Computed values

At the r²SCAN level, the Si_Ga–Si_Ga pair in GaP (gallium(III) phosphide) (charge +1, C2v symmetry, local vibrational mode: the highest of 6, shared by the defect's Si and Si) shows an angle between ⟨110⟩ and the displacement of the other of the two Si atoms in the defect of 2 degrees.